DFT results

Q: What does r2SCAN+D3(BJ) give for TiRu2Al (P4/mmm)?
A: The atomic volume is 13.7 Å³/atom.